We ran B3LYP-D4/C-PCM with no outer waters on aqueous [Sn(C2O4)(OH)]⁻ (distorted trigonal pyramidal, singlet, ligand bound by 2 carboxyl O; ligand, in any protonation state: oxalate) and found that its length of the O–H bond to the most positive H atom is 0.970 Å, its zero point energy E<sub>ZP</sub> is 99.4 kJ/mol and its number of atoms coordinated to Sn is 3.